Calculated properties

HSE06 run on beta-Si3N4 in P63/m, Ge on Si's site next to P on Si's site, charge 0, spin 1/2, about C1 symmetry, nucleus: N with 2 Si at 1.66 to 1.69 Å and 1 Ge at 1.88 Å, 1.88 Å from the atom with the most spin (remark: this charge is never the stable one) finished: net p spin on the atom (in its PAW sphere) = 0.083 electrons
HSE06 run on α-alumina, substitutional La impurity at the Al site paired with a vacant O site, charge -1, spin 1/2, about C1 symmetry, nucleus: O with 4 Al at 1.86 to 2.06 Å, 2.9 Å from the atom with the most spin finished: net p spin on the atom (in its PAW sphere) = 0.011 electrons